Computed values

According to HSE06, a neutral Zr interstitial in LaZrGe (P4/nmm) (24-atom cell) has a density of states N(E) averaged over approximately E_F ± 0.4 eV of 0.722 states/eV per atom.
According to HSE12s, Pd substituting for Ni in NiSi (Pmmn) (1 in 16) has a density of states N(E) averaged over approximately E_F ± 0.4 eV of 0.205 states/eV per atom.
According to r2SCAN, a substitutional tantalum impurity at the tungsten site (Ta_W) (site 1 of 2) in hexagonal MoW₄N₅ (P6̄m2) (sublattice concentration 1/16) (remark: doubtful: the cells may differ in a second way, such as a distortion that only some of them made, so their differences needn't come from the stated change) has a density of states N(E) averaged over approximately E_F ± 0.4 eV of 0.479 states/eV per atom.
At the TM level, a substitutional hafnium impurity at the tantalum site (Hf_Ta) (3-fold site) in hexagonal AlTa₃C₂ (P6₃/mmc) (16.7% Hf doping) shows a density of states N(E) averaged over approximately E_F ± 0.4 eV of 0.294 states/eV per atom.
According to PBEsol, a substitutional arsenic impurity at the tin site (As_Sn) (site 3 of 8) in triclinic Sn₈Ge₇Si (P1) (sublattice concentration 1/16) has a density of states N(E) averaged over approximately E_F ± 0.4 eV of 0.201 states/eV per atom.
According to TM, monoclinic MoCr₂WZr₂ (C2/m) has a density of states N(E) averaged over approximately E_F ± 0.4 eV of 0.707 states/eV per atom and a mixing energy relative to Zr₂WMo₃ and Zr₂WCr₃ in the R3̄m structure of 10.25 meV per atom.
According to vdW-DF-cx, a neutral gold-on-indium antisite defect (Au_In) in tetragonal Al₃InAu₂ (P4̄m2) (24-atom supercell) has a density of states N(E) averaged over approximately E_F ± 0.4 eV of 0.314 states/eV per atom.
At the vdW-DF level, PdNiGe (P4/nmm) shows a density of states N(E) averaged over approximately E_F ± 0.4 eV of 0.232 states/eV per atom.
According to r²SCAN+SOC, a substitutional silver impurity at the indium site (Ag_In) in tetragonal In₂ZnPt₉ (P4/mmm) (sublattice concentration 1/4) has a density of states N(E) averaged over approximately E_F ± 0.4 eV of 0.767 states/eV per atom.
According to r²SCAN+rVV10, a substitutional antimony impurity at the platinum site (Sb_Pt) (next to 3 S and 3 Se) in trigonal Pt₂SSe₃ (P3m1) (sublattice concentration 1/8) has a density of states N(E) averaged over approximately E_F ± 0.4 eV of 0.256 states/eV per atom.
At the r2SCAN level, a neutral Si vacancy in Y4SiSe3 (I4/mmm) (32-atom cell) shows a density of states N(E) averaged over approximately E_F ± 0.4 eV of 0.404 states/eV per atom.
At the r²SCAN+SOC level, a substitutional aluminum impurity at the niobium site (Al_Nb) (5-fold site) in γ-Nb₄N₃ (sublattice concentration 1/20) shows a density of states N(E) averaged over approximately E_F ± 0.4 eV of 0.379 states/eV per atom.
According to PBEsol, Be substituting for Mn in AlB2-type MnB2 (P6/mmm) (1 in 8) has a density of states N(E) averaged over approximately E_F ± 0.4 eV of 0.277 states/eV per atom, a degree of spin polarisation around E_F of 5.19 %, a total spin moment per cell of 4.332 μB and a largest local spin magnetic moment μ_spin of 2.381 μB.
At the HSE06 level, OsSi (Pm-3m) shows a density of states N(E) averaged over approximately E_F ± 0.4 eV of 0.104 states/eV per atom.
According to r²SCAN+rVV10, Al substituting for In in MgCu4In (F-43m) (1 in 4) has a density of states N(E) averaged over approximately E_F ± 0.4 eV of 0.384 states/eV per atom.
According to HISS, tetragonal Ni₂TiHfGe₄ (P4mm) has a density of states N(E) averaged over approximately E_F ± 0.4 eV of 0.434 states/eV per atom.
According to r2SCAN, ZrTaPtGe2 (Cm) has a density of states N(E) averaged over approximately E_F ± 0.4 eV of 0.448 states/eV per atom, a Hill shear modulus of 53.76 GPa, an E_Hill of 146.4 GPa, a Poisson's ratio ν_H in the Hill approximation of 0.362, a polycrystalline longitudinal sound velocity of 4.581 km/s and a polycrystalline transverse sound velocity of 2.130 km/s.
At the LDA level, monoclinic In₂Bi₂Sb₂Te₉ (C2/m) shows a density of states N(E) averaged over approximately E_F ± 0.4 eV of 0.227 states/eV per atom.
At the r2SCAN level, a substitutional bismuth impurity at the tantalum site (Bi_Ta) in 2H-tantalum disulfide (5.56% Bi doping) (remark: doubtful: the cells may differ in a second way, such as a distortion that only some of them made, so their differences needn't come from the stated change) shows a density of states N(E) averaged over approximately E_F ± 0.4 eV of 0.489 states/eV per atom.
According to HSE06, a neutral vacant platinum site (Va_Pt) in cubic SnPtTi₆ (Pm3̄) (32-atom supercell) has a density of states N(E) averaged over approximately E_F ± 0.4 eV of 0.756 states/eV per atom.
At the r²SCAN+D3(BJ) level, a substitutional bromine impurity at the tellurium site (Br_Te) in tetragonal Zr₃Te₂ (I4/mmm) (sublattice concentration 1/10) shows a density of states N(E) averaged over approximately E_F ± 0.4 eV of 0.558 states/eV per atom.
At the TM level, hexagonal Zr₄Mg₃ (P6₃/m) shows a density of states N(E) averaged over approximately E_F ± 0.4 eV of 0.878 states/eV per atom.
According to LDA, a neutral Ca vacancy (next to 6 Ba and 6 Ca) in Ba4Ca5 (I4/mmm) (27-atom cell) has a density of states N(E) averaged over approximately E_F ± 0.4 eV of 1.468 states/eV per atom.
At the AM05 level, cubic Fe₃MnTe₄ (P4̄3m) (remark: not the ground state) shows a density of states N(E) averaged over approximately E_F ± 0.4 eV of 1.183 states/eV per atom, a degree of spin polarisation around E_F of -36.21 % and a largest local spin magnetic moment μ_spin of 1.960 μB.